Crystal  Symmetry  Case  Functional  Remark  Top optical phonon [cm⁻¹]
NbRuNiAl  I-4m2  at 4 GPa  PET-OMat-S (machine-learned potential)  without LO-TO splitting  333
Ti-Mo-Co compound Ti$_5$MoCo$_4$  P4/mmm, No. 123  -  MACE-MPA-0 (machine-learned potential)  without LO-TO splitting  313
In$_2$Al$_2$NP$_3$  Amm2, No. 38  -  vdW-DF2  without LO-TO splitting  537
ordered Ba$_2$Si$_{0.5}$Ge$_{0.5}$  R$\bar{3}$m, No. 166  -  DFT-LDA  without LO-TO splitting  192